Q: What does optB88-vdW give for Sn3SeS5 (R3) (remark: without LO-TO splitting)?
A: The highest optical phonon frequency at Γ is 304 cm-1.

Q: What does DFT-PBEsol give for Ca2 Cu1 Zn6 (No. 164)?
A: The volume per atom is 17.4 Å³ per atom.

Q: What does DFT-PBEsol give for Sr2CAs2ClBr (Cm) (-1.5% uniaxial strain along [010], other dimensions held)?
A: The strain energy E_s is 0.734 meV per atom and the longitudinal stress in uniaxial tension (+) or compression (−) is -0.558 GPa.

Q: What does PET-OMat-S (machine-learned potential) give for ordered In0.8Al0.2N (No. 160) (-1.5% uniaxial strain along [1-100])?
A: The volume per atom is 14.9 Å³ per atom.